DFT results

At the DFT-r2SCAN level, Rh4 Zr3 (R-3, rhombohedral) shows a mean on site force constant (Zr) of 142 N/m and a mean on site force constant (Rh) of 112 N/m.